DFT results

1. pristine (10-10) face of AlN, ordered monolayer of the thiol C11H24OS (R-SH → RS* + H*, R = 11-hydroxyundecyl, H* on a surface anion), grafting density 2.59 molecules/nm², 2 per simulation cell: rev-vdW-DF2 (remark: this kind of calculation missed its lab check; such changes were mostly too negative) vacuum level shift ΔE_vac on coating, excluding band bending -0.97 eV
2. pristine (111) facet of Al, ordered monolayer of the thiol C18H38S (R-SH → RS* + ½ H2, R = octadecyl), grafting density 4.84 molecules/nm², 1 per simulation cell: rev-vdW-DF2 (remark: this kind of calculation missed its lab check; such changes were mostly too negative; a thicker slab binds a little more weakly) change in work function after coating (Δφ) -0.84 eV
3. hydroxylated monoclinic HfO2(001) with 7.6 bridging OH per nm², ordered monolayer of the aminosilane C10H17NSi (O-H* + R-SiMe2(NMe2) → O-SiMe2R* + HNMe2, R = phenyl), grafting density 2.53 molecules/nm², 2 per simulation cell: r2SCAN+rVV10 on rev-vdW-DF2 geometries (remark: this kind of calculation missed its lab check; such changes were mostly too negative) vacuum level shift ΔE_vac on coating, excluding band bending -0.47 eV
4. pristine (110) face of RuAl, ordered monolayer of the thiol C11H25NS (R-SH → RS* + ½ H2, R = 11-aminoundecyl), grafting density 3.19 molecules/nm², 2 per simulation cell: optB88-vdW on rev-vdW-DF2 geometries (remark: this kind of calculation missed its lab check; r2SCAN+rVV10's magnetism here may be an artefact; such changes were mostly too negative; noisy by about 0.05 eV) change in work function after coating (Δφ) -0.97 eV